Relaxed structures from a DFT study of Ru on Sc's site at the coherent twin boundary on (111) in Al3Sc (Pm-3m); a mirror twin

They can include metastable forms, forms that only their symmetry keeps from distorting, and reference structures, such as a clean host or a free molecule. Many lattices were held, and may come from another functional. Learned potentials proposed many of the starting structures, and made any amorphous part.

A periodic cell with the fault and a point defect at one site (126 Al, 1 Ru and 41 Sc atoms), relaxed in r2SCAN:
168
Lattice="8.668 -5.0045 0 0 10.0089 0 0 0 32.944" pbc="T T T"
Sc 5.742 -3.306 1.22
Sc 2.94 1.698 1.219
Sc 0.008 6.626 1.22
Al 7.236 -0.856 1.256
Al 1.401 -0.797 1.293
Al 4.316 -0.822 1.256
Al 0.01 1.612 1.293
Al 5.805 1.691 1.259
Al 1.446 4.15 1.256
Al 4.366 4.183 1.259
Al 7.291 4.21 1.305
Al 2.876 6.695 1.256
Al 7.274 -2.604 3.592
Al 4.333 -2.497 3.597
Al 2.771 0.011 3.589
Sc 5.784 0.003 3.604
Al 1.395 2.395 3.589
Al 4.341 2.506 3.596
Al 7.292 2.593 3.595
Al 0.004 5.002 3.597
Sc 2.895 5.008 3.604
Al 5.891 5.019 3.595
Al 1.381 7.602 3.592
Ru 8.609 4.971 4.104
Al 5.78 -1.68 5.933
Al 4.315 0.837 5.93
Al 7.231 0.842 5.936
Al 2.882 3.319 5.93
Al 1.435 5.846 5.933
Al 4.344 5.841 5.936
Sc 8.666 -1.643 5.97
Al 1.434 0.828 5.956
Sc 5.756 3.323 5.967
Al 8.667 3.325 5.978
Al 7.213 5.843 5.978
Sc 2.91 8.327 5.97
Al 8.663 -3.419 8.29
Al 4.409 -0.794 8.29
Al 7.143 -0.786 8.291
Al 5.768 1.578 8.291
Sc 2.881 1.664 8.289
Sc 8.665 1.666 8.294
Al 1.517 4.216 8.29
Al 4.251 4.207 8.291
Al 7.286 4.207 8.296
Al 2.891 6.58 8.291
Sc 5.775 6.671 8.294
Al 1.37 9.212 8.29
Al 5.772 -1.671 10.636
Sc 8.662 -1.672 10.615
Al 1.442 0.833 10.635
Al 4.328 0.832 10.634
Al 7.218 0.831 10.636
Al 2.884 3.333 10.634
Sc 5.773 3.334 10.619
Al 8.663 3.33 10.637
Al 1.439 5.835 10.636
Al 4.329 5.836 10.636
Al 7.215 5.838 10.637
Sc 2.883 8.338 10.615
Al 7.217 -2.506 12.988
Al 2.883 -0.002 12.987
Sc 5.772 -0.003 12.98
Al 8.662 -0.002 12.987
Al 1.44 2.498 12.987
Al 4.327 2.498 12.987
Al 7.219 2.499 12.988
Sc 2.883 5.001 12.98
Al 5.773 5.003 12.988
Sc 8.662 5.001 12.978
Al 1.438 7.503 12.988
Al 4.329 7.503 12.987
Al 8.663 -3.341 15.348
Al 4.33 -0.836 15.348
Al 7.217 -0.836 15.348
Sc 2.884 1.665 15.35
Al 5.773 1.664 15.348
Al 1.44 4.168 15.348
Al 4.328 4.168 15.348
Al 7.22 4.169 15.348
Al 2.884 6.669 15.348
Al 1.438 9.173 15.348
Sc 8.662 1.664 15.35
Sc 5.772 6.67 15.35
Al 5.775 -1.669 17.708
Sc 8.663 -1.67 17.705
Al 1.439 0.831 17.708
Al 4.331 0.831 17.708
Al 7.218 0.832 17.708
Al 2.885 3.335 17.708
Sc 5.773 3.333 17.705
Al 8.664 3.336 17.708
Al 1.442 5.836 17.708
Al 4.329 5.835 17.708
Al 7.221 5.835 17.708
Sc 2.885 8.338 17.705
Al 7.222 -2.503 20.068
Al 2.887 -0.003 20.067
Sc 5.775 -0.002 20.076
Al 8.665 -0.003 20.068
Al 1.441 2.502 20.067
Al 4.333 2.502 20.068
Al 7.219 2.502 20.068
Sc 2.886 5.003 20.076
Al 5.776 5.002 20.068
Sc 8.665 5.003 20.077
Al 1.443 7.506 20.068
Al 4.33 7.506 20.068
Sc 5.778 -3.336 22.437
Al 1.447 -0.836 22.418
Al 4.332 -0.835 22.42
Al 7.225 -0.835 22.42
Al -0.001 1.671 22.418
Sc 2.889 1.668 22.437
Al 5.778 1.67 22.42
Al 1.442 4.169 22.42
Al 4.335 4.169 22.42
Al 7.22 4.169 22.418
Sc -0.001 6.672 22.437
Al 2.889 6.675 22.42
Al 7.299 -4.212 24.766
Sc 2.89 -1.666 24.763
Al 5.78 -1.581 24.765
Al 1.373 0.793 24.766
Al 4.411 0.794 24.765
Al 7.152 0.792 24.766
Sc 0.002 3.336 24.763
Sc 5.782 3.339 24.763
Al 2.892 3.423 24.765
Al 1.52 5.797 24.765
Al 4.262 5.798 24.766
Al 0.002 8.428 24.766
Sc 5.783 -3.333 27.089
Al 1.45 -0.831 27.113
Al 4.336 -0.833 27.109
Al 7.23 -0.832 27.109
Al 0.005 1.672 27.113
Sc 2.895 1.672 27.089
Al 5.783 1.674 27.11
Al 1.447 4.172 27.109
Al 4.341 4.172 27.11
Al 7.227 4.173 27.114
Sc 0.005 6.675 27.089
Al 2.894 6.678 27.109
Al 4.34 -2.498 29.456
Al 7.231 -2.498 29.461
Sc 0.007 0.005 29.477
Al 2.896 0.003 29.46
Sc 5.786 0.004 29.457
Al 1.451 2.507 29.46
Al 4.342 2.507 29.457
Al 7.229 2.507 29.462
Al 0.007 5.008 29.456
Sc 2.897 5.009 29.457
Al 5.786 5.007 29.462
Al 1.452 7.511 29.461
Al 7.233 -4.166 31.841
Sc 2.9 -1.664 31.82
Al 5.789 -1.661 31.822
Al 1.452 0.839 31.839
Al 4.343 0.836 31.821
Al 7.227 0.839 31.823
Sc 0.009 3.344 31.82
Al 2.896 3.344 31.821
Sc 5.786 3.341 31.825
Al 1.455 5.844 31.822
Al 4.34 5.84 31.823
Al 0.009 8.347 31.841

A periodic cell with the fault and a point defect at one site (126 Al, 1 Ru and 41 Sc atoms), relaxed in r2SCAN:
168
Lattice="8.668 -5.0045 0 0 10.0089 0 0 0 32.944" pbc="T T T"
Sc 5.792 -3.32 1.228
Al 4.327 -0.848 1.243
Al 7.224 -0.821 1.226
Al 0.118 1.684 1.22
Al 5.66 1.683 1.22
Sc 8.652 1.683 1.228
Al 1.492 4.125 1.219
Al 4.284 4.126 1.219
Al 7.221 4.184 1.226
Al 2.888 6.663 1.237
Al 1.451 9.163 1.243
Ru 2.894 1.221 1.374
Al 1.511 2.475 3.484
Al 4.264 2.475 3.483
Al 4.344 -2.505 3.58
Al 7.258 -2.511 3.569
Al 2.888 -0.024 3.575
Sc 5.808 -0.025 3.593
Al 7.186 2.494 3.568
Al 0.009 4.992 3.563
Sc 2.888 5.042 3.608
Al 5.767 4.992 3.562
Sc 8.636 4.979 3.592
Al 1.432 7.504 3.58
Al 5.787 -1.676 5.931
Al 1.45 0.83 5.906
Al 4.323 0.83 5.906
Al 7.218 0.832 5.926
Sc 0.009 3.334 5.94
Al 2.887 3.321 5.895
Sc 5.766 3.334 5.938
Al 8.655 3.328 5.931
Al 1.438 5.835 5.934
Al 4.336 5.835 5.934
Al 7.225 5.836 5.926
Sc 2.887 8.333 5.946
Al 8.667 -3.422 8.271
Al 4.405 -0.792 8.272
Al 7.147 -0.793 8.273
Al 5.774 1.584 8.271
Sc 2.886 1.669 8.251
Sc 8.663 1.666 8.272
Al 1.515 4.208 8.272
Al 4.259 4.208 8.272
Al 7.293 4.211 8.272
Al 2.887 6.584 8.277
Sc 5.778 6.67 8.272
Al 1.368 9.217 8.272
Al 5.774 -1.668 10.617
Sc 8.663 -1.668 10.605
Al 1.443 0.835 10.617
Al 4.329 0.835 10.617
Al 7.219 0.834 10.618
Al 2.886 3.335 10.617
Sc 5.776 3.336 10.604
Al 8.666 3.336 10.617
Al 1.441 5.837 10.617
Al 4.331 5.837 10.617
Al 7.221 5.839 10.617
Sc 2.886 8.341 10.603
Sc 8.665 -5.002 12.967
Al 4.331 -2.501 12.974
Al 7.219 -2.501 12.974
Al 2.886 0.006 12.971
Sc 5.774 0.002 12.967
Al 8.665 0.002 12.974
Al 1.443 2.503 12.972
Al 4.328 2.503 12.972
Al 7.22 2.504 12.974
Sc 2.886 5.006 12.967
Al 5.775 5.007 12.974
Al 1.441 7.508 12.974
Sc 5.775 -3.333 15.339
Al 8.664 -3.333 15.337
Al 1.44 -0.83 15.337
Al 4.331 -0.83 15.337
Al 7.219 -0.83 15.337
Sc 2.886 1.672 15.339
Al 5.775 1.671 15.337
Sc 8.664 1.672 15.339
Al 1.442 4.174 15.337
Al 4.33 4.174 15.337
Al 7.221 4.175 15.337
Al 2.886 6.675 15.337
Al 7.221 -4.165 17.701
Sc 2.886 -1.663 17.698
Al 5.775 -1.661 17.701
Sc 8.664 -1.662 17.698
Al 1.44 0.839 17.701
Al 4.332 0.839 17.701
Al 7.219 0.839 17.701
Al 2.886 3.344 17.701
Sc 5.776 3.343 17.699
Al 8.665 3.344 17.701
Al 1.442 5.844 17.701
Al 4.329 5.844 17.701
Sc 8.666 -4.995 20.072
Al 4.33 -2.493 20.066
Al 7.222 -2.492 20.066
Al 2.887 0.006 20.064
Sc 5.776 0.009 20.073
Al 8.666 0.007 20.066
Al 1.44 2.512 20.063
Al 4.333 2.512 20.063
Al 7.22 2.512 20.066
Sc 2.887 5.013 20.072
Al 5.776 5.011 20.066
Al 1.444 7.516 20.066
Sc 5.778 -3.325 22.442
Al 1.445 -0.823 22.42
Al 4.33 -0.823 22.42
Al 7.222 -0.822 22.418
Al -0.001 1.683 22.419
Sc 2.888 1.68 22.431
Al 5.776 1.683 22.419
Sc 8.666 1.68 22.442
Al 1.442 4.181 22.419
Al 4.334 4.181 22.419
Al 7.222 4.182 22.418
Al 2.888 6.686 22.418
Al 7.301 -4.196 24.769
Sc 2.888 -1.654 24.766
Al 5.775 -1.563 24.769
Sc 8.664 -1.649 24.762
Al 1.379 0.814 24.773
Al 4.397 0.814 24.773
Al 7.144 0.809 24.77
Al 2.888 3.426 24.771
Sc 5.781 3.355 24.762
Al 1.519 5.809 24.769
Al 4.258 5.809 24.769
Al 0.002 8.446 24.769
Sc 5.777 -3.315 27.098
Al 1.447 -0.811 27.12
Al 4.33 -0.811 27.12
Al 7.222 -0.813 27.11
Al 0.002 1.691 27.116
Sc 2.889 1.692 27.14
Al 5.775 1.691 27.116
Al 1.443 4.188 27.112
Al 4.334 4.187 27.112
Al 7.223 4.191 27.11
Sc 0 6.694 27.1
Al 2.889 6.697 27.11
Sc 2.889 5.031 29.449
Al 4.33 -2.476 29.473
Al 7.223 -2.479 29.464
Sc 0.004 0.027 29.469
Al 2.889 0.034 29.51
Sc 5.774 0.027 29.471
Al 1.451 2.527 29.499
Al 4.327 2.527 29.499
Al 7.223 2.525 29.465
Al 0 5.026 29.461
Al 5.778 5.026 29.461
Al 1.448 7.533 29.474
Al 7.257 -4.142 31.843
Al 5.763 -1.638 31.84
Sc 8.627 -1.616 31.806
Al 7.189 0.863 31.843
Sc 5.819 3.39 31.805
Al 1.451 5.838 31.831
Al 4.326 5.838 31.831
Sc 2.888 8.322 31.832
Al 0.015 8.372 31.84
Al 1.499 0.903 31.927
Al 4.279 0.902 31.926
Al 2.888 3.33 31.892
